Simulation summary

At the MS-B86bl level, the Ge_P defect (8-fold site) in Zn4CsP3 (space group P4/mmm) (1 in 12) shows a calculated energy of the lowest unoccupied state relative to the highest occupied state of 0.000 eV.

According to DD-r²SCANH, the neutral F_i defect in Sc2CsF7 (space group Cmmm) (30-atom cell) has a calculated energy of the lowest unoccupied state relative to the highest occupied state of 6.966 eV, a net spin magnetic moment per cell of 1 Bohr magnetons and a max. atomic spin moment ms of 0.493 Bohr magnetons.

At the HSE06 hybrid DFT level, the Y_Hf defect (site 3 of 3) in Zn4RuHf5 (space group P4/mmm) (10% Y) shows a calculated energy of the lowest unoccupied state relative to the highest occupied state of 0.000 eV.

At the r²SCAN0 level, Ag substituting for Sn in ilmenite-type ZnSnO3 (space group R-3) (1 in 8) shows a calculated energy of the lowest unoccupied state relative to the highest occupied state of 0.000 eV, a net spin magnetic moment per cell of 1 Bohr magnetons and a max. atomic spin moment ms of 0.485 Bohr magnetons.

According to HSE06 hybrid DFT, Bi substituting for W (site 1 of 3) in WSe2 (space group P-6m2) (1 in 12) has a calculated energy of the lowest unoccupied state relative to the highest occupied state of 0.000 eV.

At the SCAN level, Al2In6As7Sb (space group P3m1) shows a calculated energy of the lowest unoccupied state relative to the highest occupied state of 0.000 eV.

According to r2SCAN meta-GGA, the neutral V_Sn defect (next to 3 Ge and 1 Sn) in Sn2SiGe3 (space group P1) (24-atom cell) has a calculated energy of the lowest unoccupied state relative to the highest occupied state of 0.000 eV.

At the AM05 level, Sb6S2Te7 (space group C2/m) shows a calculated energy of the lowest unoccupied state relative to the highest occupied state of 0.200 eV.

According to PBE0-1/3, Ge substituting for B (site 2 of 2) in NiB4O7 (space group Cmcm) (6.25% Ge) has a calculated energy of the lowest unoccupied state relative to the highest occupied state of 1.782 eV, a net spin magnetic moment per cell of 7 Bohr magnetons and a max. atomic spin moment ms of 1.798 Bohr magnetons.

According to DFT-LDA, BiK2Rb (space group Fm-3m) has a calculated energy of the lowest unoccupied state relative to the highest occupied state of 0.183 eV.

According to GW (G0W0@r²SCAN), the N_O defect in Na2H4AlO4Cl (space group P4/nmm) (1 in 16) has a calculated energy of the lowest unoccupied state relative to the highest occupied state of 5.242 eV.

According to HSE06+D3(BJ), the neutral V_In defect (site 7 of 7) in GaIn7Se8 (space group P3m1) (48-atom cell) has a calculated energy of the lowest unoccupied state relative to the highest occupied state of 0.000 eV.

At the rev-vdW-DF2 level, Si substituting for Sn (7-fold site) in Ru3Sn7 (space group Im-3m) (1 in 28) shows a calculated energy of the lowest unoccupied state relative to the highest occupied state of 0.000 eV.

According to r2SCAN meta-GGA, the Mg_Sn defect in stannite SnHgCu2Se4 (1 in 4) has a calculated energy of the lowest unoccupied state relative to the highest occupied state of 0.000 eV.

At the DFT (PBEsol) level, the neutral H_i defect in Ge7SSe5Te (space group Cm) (42-atom cell) shows a calculated energy of the lowest unoccupied state relative to the highest occupied state of 0.000 eV.

According to SG4, the Tl_Sn defect (site 2 of 3) in SnGeTe2 (space group C2) (1 in 9) has a calculated energy of the lowest unoccupied state relative to the highest occupied state of 0.000 eV.

According to HSE06 hybrid DFT, the neutral O_i defect in MoCuO4 (space group Cmcm) (36-atom cell) has a calculated energy of the lowest unoccupied state relative to the highest occupied state of 3.370 eV, a net spin magnetic moment per cell of 6 Bohr magnetons and a max. atomic spin moment ms of 0.790 Bohr magnetons.

At the DFT (PBEsol) level, Ni2Pd2ScY11 (space group Pm) (far pair) shows a calculated energy of the lowest unoccupied state relative to the highest occupied state of 0.000 eV.

According to CAM-B3LYP, the Sc_Mg defect in layered hexagonal MoMgN2 (1 in 8) has a calculated energy of the lowest unoccupied state relative to the highest occupied state of 0.000 eV.

At the r²SCAN+rVV10 level, the S_O defect (next to 2 Ni) in Ni2Y2O7 (space group Fd-3m) (1 in 28) shows a calculated energy of the lowest unoccupied state relative to the highest occupied state of 0.000 eV.

At the r²SCAN+D3(BJ) level, the Te_S defect in Sn3HfS2Se6 (space group P2/m) (1 in 4) shows a calculated energy of the lowest unoccupied state relative to the highest occupied state of 0.000 eV.

According to HSE06 hybrid DFT, β2-UNa2F6 has a calculated energy of the lowest unoccupied state relative to the highest occupied state of 3.492 eV and a max. atomic spin moment ms of 1.965 Bohr magnetons.

At the sX-LDA level, C3N (space group Cmmm) shows a calculated energy of the lowest unoccupied state relative to the highest occupied state of 0.059 eV.

According to DFT (PBEsol), FeGe5N6O3 (space group P1) (middle pair) has a calculated energy of the lowest unoccupied state relative to the highest occupied state of 0.225 eV.